Simulation summary

DFT (PBEsol) predicts that Sn3Si2C3 [Fmm2] has a volume of 17 Å³/atom.
DFT (PBEsol) predicts that Y2ZnIn [I4/mmm] has a volume of 24 Å³/atom.
rev-vdW-DF2 predicts that hexagonal Ga1 Pt2 Ti1 [#194] has a volume of 16 Å³/atom.
DFT (r2SCAN) predicts that monoclinic As3 Au6 Se1 Te2 [#8] has a volume of 23 Å³/atom.
r²SCAN+rVV10 predicts that trigonal As1 Cl6 Mg1 Rb1 [#149] has a volume of 29 Å³/atom.
PET-MAD-S 1.6 (machine-learned potential) gives trigonal Mg5 Te6 Zn1 [#162] a volume of 26 Å³/atom.
r²SCAN+SOC predicts that Pt3Ru3GeSi2 [P-62m] has a volume of 14 Å³/atom.
DFT (r2SCAN) predicts that rhombohedral ErOF (erbium oxyfluoride) [#166] has a volume of 13 Å³/atom.
r²SCAN+D3(BJ)-ATM+SOC predicts that BaLaZn2Si2 [P-3m1] (+2% biaxial strain in the (0001) plane) has a volume of 25 Å³/atom.
AM05 gives orthorhombic Ag4 Pd1 Pt1 [#47] a volume of 16 Å³/atom.
PET-OMat-S (machine-learned potential) gives tetragonal Au1 C1 Sc2 Ti1 [#123] (under 4 GPa) a volume of 16 Å³/atom.
DFT (r2SCAN) gives monoclinic As2 Ga1 In3 N2 [#8] (-0.5% isotropic strain within the (010) plane) a volume of 20 Å³/atom.
DFT (PBEsol) predicts that tetragonal As4 Ge1 Hg2 Sn1 [#121] has a volume of 27 Å³/atom.
DFT (LDA) predicts that rhombohedral MgIn2Se4 (magnesium indium selenide) [#166] has a volume of 26 Å³/atom.
hybrid DFT (HSE06) predicts that orthorhombic C1 Ge2 Sn5 [#25] has a volume of 26 Å³/atom.
SevenNet-0 (machine-learned potential) gives tetragonal Ge2 Ni2 Sc1 [#139] a volume of 15 Å³/atom.